formula; symmetry; system; method; surface energy σ [J/m2]
AgZn2AlSe4; I-42m; (001) surface, ending in half a plane of Zn over 2 Se; r²SCAN; 0.46